Computed values

near-interfacial V_O defect with one H atom added, a-Al2O3 on a-SiO2, 2.6 Å from interface 1 on the amorphous Al2O3 side | r2SCAN meta-GGA (remark: one site in one model; a metastable level in HSE06; the glass itself may hold the carrier; the passivant doesn't stay bonded at the defect; the same calculation in HSE06 missed its lab check) | defect level (+2/+1) above E_V of a-Al2O3: 0.03 eV